Calculated properties

Compound; Space group; System; Method; Lattice constant a [Å]; Lattice constant b [Å]; Lattice constant c [Å]; Mean distance from the doped site to its 4 nearest neighbours [Å]; Change in volume per atom [%]
SnGeSi2O8; C2, no. 5; substitutional Sb on the Ge site (SbGe), 1 of 4 replaced; GGA-PBEsol; 7.257; 7.011; 7.397; 1.979; 2.150